First-principles data

Compound & Case & Theory & Remark & Activation barrier relative to the adsorbed state [eV] \\
\hline
O-terminated TiN(111) with 1 ML O on the sites of the next N layer and H on 1/3 of the O atoms & reaction O-H* + Ru(cymene)(chd) → O-Ru(chd)(cymene·H)* (Ru(cymene)(chd) = (1,3-cyclohexadiene)(p-cymene)ruthenium), 0.93 nm² cell & RPBE//r2SCAN+rVV10 & r2SCAN+rVV10 missed its lab check on barriers; crowded by its periodic images; from a constrained structure, not a true saddle & 1.94 \\